Computed values

Within r2SCAN+rVV10, PbICl (space group #129) is found to have a min ω_opt(Γ) of 13 cm⁻¹, a wavenumber of the highest vibrational mode at the Brillouin zone center with TO–LO splitting of 221 cm⁻¹ and an average frequency of the IR-active modes of 18 cm⁻¹.
NaYCl4 (space group #2) was studied in HSE06, where its calculated band gap equals 5.82 eV.
Within DD-r2SCANH with spin-orbit coupling, Ba2SrNbO5(OH) (space group #1) is found to have a calculated band gap of 6.27 eV.
InGa2BO6 (space group Pnma) was studied in r2SCAN, where its calculated min. direct gap equals 3.20 eV.